Computed values

| formula | space group | system | theory | remark | result |
|---|---|---|---|---|---|
| O vacancy near the interface of monoclinic HfO$_2$(001) on amorphous SiO$_2$ | - | 2.2 Å into the amorphous SiO2 from interface 1, total charge 0, reaction: among the atoms of Si-Si + HCl, a step that breaks Si-Si and Cl-H and forms Hf-Cl, Hf-O, Si-Cl, Si-O and Si-H | HISS + transition-state theory with a kT/h prefactor | one path at one site in one model; a more direct path may be much lower; HSE06 and r2SCAN have different tops; r2SCAN's zero-point terms may not suit the hybrids; not checked against measurements | order of magnitude, log10(k/s⁻¹), of the forward rate with zero-point vibrational energy correction at 125 °C 0.5; order of magnitude, log10(k/s⁻¹), of the forward rate with zero-point vibrational energy correction at 400 °C 5.8; log10 k_−1 (k_−1 in s⁻¹, reverse step, ZPE-corrected) at 125 °C -30.6; log10 k_−1 (k_−1 in s⁻¹, reverse step, ZPE-corrected) at 400 °C -12.6 |
| O$_3$(ad) → O$_2$(ad) + O(ad) on Cp/Rh(111) (Cp precoverage 1.3 × 10¹⁴ cm⁻²) | - | 1.57 nm² cell | harmonic transition-state theory on RPBE//rev-vdW-DF2 | no saddle, as the path falls straight to the products; may be too fast, as any rise to the separated fragments isn't counted; a reactant or product has no intact minimum | lg(k$_{rev}$/s⁻¹) at 300 °C, site-normalised, unit coverages -6.1 |
| MoH2Cp2 adsorbed on Mo(321) precovered with 10.8 O per nm² | - | 1.67 nm² cell | rev-vdW-DF2 | this method missed its lab check on clean surfaces; an adsorbate's ring lies on the surface, and has nearly left its metal; an adsorbed state may be short-lived; it may split as it lands | ΔE$_{ads}$ (negative for stable adsorption) -1.51 eV; ΔE$_{ads}$ relative to the clean surface (positive = weaker adsorption) 3.04 eV |
| partially F-terminated AlN(0001) (three F to every four top Al atoms) | - | Br atom (bonded to H, and to Al of the surface; donating an H bond to F) of intact adsorbed HBr, coverage 1.00 per nm² | HSE06 ΔSCF on r2SCAN+rVV10 geometries | its lab check passed, but had no case like this; the slab has an unscreened polarization field; the slab's own field lowers the top's lines by roughly 0.55 eV against the substrate's; at best metastable, as a reacted form is lower; a bond of the surface opens | Br 3d5/2 core-level binding energy (CLBE, from the surface's pre-adsorption vacuum level, aligned to one measured peak) 76.90 eV |
| vacant O site near the boundary between non-crystalline Al$_2$O$_3$ and non-crystalline SiO$_2$ | - | 0.5 Å into the amorphous Al2O3 from interface 2 | HISS | one site in one model; shallow levels aren't counted; includes a wider rearrangement of the stack; a lower structure may be missing | most stable defect charge state with the Fermi energy at the amorphous Al$_2$O$_3$ valence-band edge 2 e; stable charge state at the CBM of amorphous Al$_2$O$_3$ 0.00 e |
| Pca2_1 Hf$_{0.5}$Zr$_{0.5}$O$_2$ (101) slab in vacuum (8 cation layers) | - | polar axis c, Hf and Zr in alternate planes, with 1 HCl taken up on each face per 37 Å² cell | r2SCAN+rVV10 | not checked against measurements; it may have no barrier to the lower form; only metastable | mean QTAIM charge of the cations in cation plane 7 from the surface at the positive end of the polarization 2.66 e; mean QTAIM charge of the cations in cation plane 8 from the surface at the positive end of the polarization 2.62 e |
| shorted metal-ferroelectric-metal structure of Pca2_1 Hf$_{0.5}$Zr$_{0.5}$O$_2$(001) with Ti-terminated TiN(111) as top and bottom electrodes | - | 8 cation planes thick, ordered alloy, rock-salt TiN strained to fit the film, abrupt single-domain model, polarization counted from cubic fluorite, with Nb in place of the metal of the electrode's first plane at its top interface, polarized toward the top interface | r2SCAN+rVV10 | not checked against measurements; the reference film became distorted at an interface | change of the top interface's conduction-band barrier relative to the unmodified interface 1.44 eV |
| bixbyite In$_2$O$_3$ | - | complex formed by Al incorporated on the In sublattice and Al incorporated on the In sublattice, charge +1, spin 1/2, on the In site with 6 O at a mean 2.18 Å and the In site with 6 O at a mean 2.19 Å, about C1 symmetry, nucleus: O with 1 Al at 2.13 Å, 3 In at 2.17 to 2.22 Å and 1 O at 2.34 Å, 2.34 Å from the atom with the most spin | HSE06 hybrid DFT | - | local p-channel spin population (PAW-sphere projection) 0.200 electrons |
| clean GaN(0001)-2×2 with Ga adatoms | - | band of the symmetric stretch of H bonded to two Ga (mixed with the antisymmetric stretch of H bonded to two Ga; one mode per cell) at the reacting site after the step H2(g) → H* + H* (at an adatom and the nearest rest atom (bare Ga and bare Ga)), 1.0 nm² cell | r2SCAN+rVV10 | not checked against measurements; the product may have lower forms | per-cell infrared absorption intensity for light polarized normal to the surface 0.8 km/mol |
| interstitial B at the metastable form of the coincidence interface of Al-terminated θ-CuAl2(001) with N-terminated WC-type TaN(0001) | - | one solute atom per 1.08 nm², matched at 3:15 surface cells, rotated by 15°, TaN strained by 0.1% and -3.7% | GGA-PBEsol | not checked against measurements; an idealized interface, with no sites tried inside the TaN; the clean interface may be only metastable; a lower structure may exist | segregation energy of the most favorable segregation site, with respect to an interstitial site in bulk CuAl$_2$ (negative for binding) -0.63 eV |
| TaF$_5$* → TaF$_4$* + F* on Al$_3$Ta(110), Al-terminated, 3.6 CH$_3$CH(CH$_2$)CH$_3$ nm⁻² precoverage | - | 1.4 nm² cell | optB88-vdW//rev-vdW-DF2 | the same calculation in rev-vdW-DF2 missed its lab check on clean surfaces' barriers; the layer rearranges into a higher form than its reference, and a lower one may exist | TS energy shift, covered minus clean surface, gas-referenced 0.95 eV |
| MnCl$_2$ bulk phase | R-3m | etch reaction MnCl2(s) + 2 H2(g) → MnH2(g) + 2 HCl(g) | HSE06-D3(BJ)//r2SCAN+rVV10 | only r2SCAN+rVV10 has a lab check's verdict | energy change of the overall reaction per etched atom 5.88 eV |
| C | Fd-3m | vacancy of C next to a vacancy of C, net spin 1 μB at charge +1 and 2 μB at charge 0 | HSE06 + one-dimensional multiphonon theory | the spin is unsure; from an extrapolated curve; other routes probably dominate; such values missed their lab check badly, and real capture can be far faster | direct multiphonon-emission cross section for valence-band hole capture at 300 K, q = 0 1.2e-23 cm²; direct multiphonon-emission cross section for valence-band hole capture at 150 K, q = 0 1.1e-23 cm²; direct multiphonon-emission cross section for valence-band hole capture at 450 K, q = 0 2.1e-23 cm²; C$_p$ (300 K, direct multiphonon capture, defect charge q = 0 before capture) 1.7e-16 cm³/s; activation energy of the hole capture cross section near 300 K for charge state 0 0.02 eV |
| hydroxylated monoclinic ZrO2(-111), with 4.5 bridging OH per nm² | - | C atom (in C7H12NZr; bonded to 3 H and N; one of 2 alike) of the adsorbed product of the step O-Zr(C5H5)(NMe2)2* → O-ZrH(C5H5)(NMe2)* + MeN=CH2 (earlier: ZrCp(NMe2)3 binds at O-H and loses NMe2 as HNMe2), coverage 0.75 per nm² | HSE06 ΔSCF on r2SCAN+rVV10 geometries | not checked against measurements; the product may have lower forms | shift in C 1s binding energy from that of C bonded to 3 H and N in tris(dimethylamido)cyclopentadienylzirconium vapour -0.71 eV |
| zinc-blende Si$_{0.5}$Ge$_{0.5}$ | - | Mn incorporated on the Si sublattice, an ordered alloy, charge 0, spin 3/2, about C3v symmetry, nucleus: Si with 4 Ge at 2.38 to 2.40 Å, 3.92 Å from the atom with the most spin, mean of 3 alike | DD-PBE0 on HSE06 geometries | may be spin-contaminated; sensitive to the k-mesh | Voronoi atomic spin population ρ 0.002 electrons |
| ZrB$_2$ | P6/mmm, hexagonal | vacancy-mediated Y diffusion, on Zr's site, paired with a vacancy of Zr | r2SCAN meta-GGA | - | Q$_B$(Y, TS) from Bader charge analysis 1.59 e; μ(Y) at the transition state 0 μ_B; relaxation volume at the saddle point 7.1 Å^3; d$_{min}$(Y-B) at the TS 2.56 Å; d$_{min}$(Y-Zr) at the TS 3.13 Å |
| homogeneous gas-phase protolytic reaction between SiH$_2$I$_2$ and CH$_3$C(O)OH producing SiH$_2$IOC(CH$_3$)(O) and HI | - | - | transition-state theory with Eckart tunneling on r2SCAN-D4//ωB97X-D3(BJ) | the same calculation in ωB97M-V missed its lab check on rates | log10 rate constant (cm3 molecule-1 s-1, 100 °C, high-P limit) -20.8; log10 rate constant (cm3 molecule-1 s-1, 200 °C, high-P limit) -19.6; log10 rate constant (cm3 molecule-1 s-1, 300 °C, high-P limit) -18.8; log10 rate constant (cm3 molecule-1 s-1, 400 °C, high-P limit) -18.2 |
| Ni(acac)2/HI thermal ALD of Ni on the Ni(111) substrate with an extra H$_2$ step ending each cycle | - | doses: 10 Pa for 2 s then 100 Pa for 10 s then 100 Pa for 10 s, with 5 s purges, acac: acetylacetonate | a mean-field microkinetic model on r2SCAN+rVV10//rev-vdW-DF2 (worse than guessing on published processes) | this model missed its lab check; the model has no sink for the precursor's carbon, so any that stays limits growth; no sign that the precursor is stable | ALD window upper limit (scan range 50–400 °C) 375 °C |
| reaction Ir(C2H4)2(Cp)* → Ir(C2H4)2* + (Cp)* on Ir(211) precovered with 7.7 O per nm² | - | 1.82 nm² cell | harmonic transition-state theory on r2SCAN+rVV10//rev-vdW-DF2 | the same calculation in rev-vdW-DF2 missed its lab check on clean surfaces' barriers; the barrier may be too high, as the path starts above the reactants' lowest state; a lower path may have been missed; DFT didn't follow the whole path; may be too fast, as any rise to the separated fragments isn't counted | 200 °C forward rate constant, log10(k/s⁻¹) -0.9; 300 °C forward rate constant, log10(k/s⁻¹) 1.4; 400 °C forward rate constant, log10(k/s⁻¹) 3.0 |
| gas-phase reaction Ru(dmbd)(CO)2 + Si(OH)(NH2)3 → RuH(OSi(NH2)3)(dmbd)(CO)2 | - | second reactant: a molecular model of a silanol on nitride; surface modeled: silicon nitride; dmbd: 2,3-dimethylbutadiene | PBE0-D3(BJ)//ωB97X-D3(BJ) | not checked against measurements; the new group bends back onto the metal, which a surface may not allow | enthalpy of reaction at 298 K -52.6 kJ/mol |
| bare Ta(110) slab | - | Ge atom (in GeH; bonded to H, and to 4 Ta of the surface) of reacted GeH4 (split into GeH (on Ta) and 3 × H (on Ta)), coverage 0.81 per nm² | RPBE ΔSCF on r2SCAN+rVV10 geometries | not checked against measurements; a 3p hole stands in for the 3d one; other products may be lower | E$_B$(Ge 3d5/2) + Φ(adsorbate-free surface) − E$_B$(Ge 3d5/2 of Ge bonded to 4 H in gas-phase GeH$_4$) -3.95 eV |
| HfB$_2$ | P6/mmm, hexagonal | vacancy-mediated Bi diffusion, on Hf's site, paired with a vacancy of Hf | PBEsol on r2SCAN geometries | the same calculation in r2SCAN missed its lab check; may not be converged with the cell's size; an upper bound | E$_a$ for diffusion at constant c$_v$ 5.51 eV |
| one sulfur atom incorporated on the cobalt sublattice of CoAl at 0.2 Å below the Al/Co-terminated (110) face | - | S relaxes off the site | rev-vdW-DF2 | this method missed its lab check on pure metals | ΔE$_{subst}$ with H$_2$S(g) → S + H$_2$(g) as the S source and ferromagnetic Co(s) as the Co sink -1.39 eV; energy of segregation from the corresponding site 4.1 Å deep to this site (negative if favorable) -4.01 eV |
| I-terminated Si(100)-(2×1) (one I per dimer atom) | - | etch step (*Si)2(*SiI)SiI + H2O(g) → (*Si)2SiI(OH) + *SiHI (H2O breaking the Si-Si dimer bond), 1.18 nm² cell | rev-vdW-DF2//r2SCAN+rVV10 | r2SCAN+rVV10 missed its lab check on barriers; a higher saddle may lie on the way; a lower path may exist; includes the strain of a crowded layer | forward barrier from the adsorbed state 2.17 eV; energy of the transition state with respect to the infinitely separated reactants 2.01 eV; reverse activation energy 1.38 eV |
| H$_2$ on Al/Sc-terminated Al$_3$Sc(111) in the presence of preadsorbed iodine (6.0 × 10¹⁴ atoms/cm²) | - | 1.16 nm² cell | rev-vdW-DF2 | this method missed its lab check on clean surfaces | ΔE$_{ads}$ (negative for stable adsorption) -0.05 eV |
| polar orthorhombic HfO$_2$ (space group Pca2_1) with 6.25% of the cations replaced by Sr and 12.5% by Ta | - | stress-free, one quasi-random Hf26Ta4Sr2O64 cell, single domain, axis 1 the long one and 3 along the polarization as counted from fluorite | r2SCAN+rVV10 | not checked against measurements | stiffness coefficient C11 344 GPa; stiffness coefficient C22 387 GPa; stiffness coefficient C33 395 GPa; stiffness coefficient C23 133 GPa; stiffness coefficient C13 111 GPa; stiffness coefficient C12 136 GPa |
| amorphous GaZnO_x (Ga/Zn = 5/1) | - | O atom (neighbours Ga at 1.87 Å (which has 5 O), Zn at 1.93 Å (4 O), Zn at 2.10 Å (4 O); 2.51 Å from the defect) at an O vacancy holding two H (charge +1; as two H on metals; the missing O was bonded to 2 Ga and 1 Zn; nearest metals Ga at 1.8 Å, Ga at 2.2 Å, Zn at 2.3 Å, Ga at 2.9 Å and Ga at 3.2 Å) | r2SCAN meta-GGA | a learned potential made the glass; the structure isn't a minimum in HSE06; this form is never the stable one in HSE06 | s-projected atomic spin population (PAW sphere) 0.002 electrons; l = 1 projected spin population in the atom's PAW augmentation sphere 0.060 electrons |
| amorphous Ga-Zn oxide (Ga:Zn = 1:5) | - | O atom (bonded to 4 Zn; 3.05 Å from the defect) at an O vacancy holding two H (charge +2; as one H on metal and a hydroxyl; the missing O was bonded to 4 Zn; nearest metals Zn at 1.9 Å, Zn at 1.9 Å, Zn at 2.3 Å, Zn at 2.9 Å and Zn at 3.1 Å) | HSE06 on r2SCAN geometries | such values missed their lab check; a learned potential made the glass | NQCC C_Q for ¹⁷O 2.17 MHz |
| beta-Ga$_2$O$_3$ | C2/m, monoclinic | complex formed by Hf incorporated on the Ga sublattice and Ca incorporated on the Ga sublattice, charge +1, spin 1/2, on the Ga site with 6 O at a mean 2.00 Å and the Ga site with 6 O at a mean 2.00 Å, about C1 symmetry, nucleus: Hf with 6 O at 1.96 to 2.16 Å, part of the defect, 5.16 Å from the atom with the most spin | PBEsol on HSE06 geometries | - | Voronoi atomic spin population ρ 0.000 electrons |
| zinc-blende InP | F-43m | Be on In's site next to O on P's site, charge 0, atom: O with 3 In at 2.18 Å, part of the defect | r2SCAN meta-GGA | - | ground-state Bader charge of O -1.12 e |
| InGaZnO4 | P2/m | W on In's site next to a vacancy of In, Ga and Zn ordered in rows, charge -1, spin 1/2, on the In site with 6 O at a mean 2.19 Å and the In site with 6 O at a mean 2.19 Å, about C1 symmetry, nucleus: Zn with 4 O at 1.96 to 2.03 Å, 3.58 Å from the atom with the most spin | HSE06 hybrid DFT | sensitive to the k-mesh; the isotropic part lacks core polarization | ⁶⁷Zn Fermi contact parameter a 5.04 MHz; ⁶⁷Zn dipolar hyperfine coupling T (A∥ = a$_{iso}$ + 2T) 0.30 MHz |
| TaB$_2$ | P6/mmm, hexagonal | Ga incorporated on the Ta sublattice | optB86b-vdW on r2SCAN geometries | not checked against measurements | heat of solution of gallium (references: bulk Ga and bulk Ta) 3.98 eV |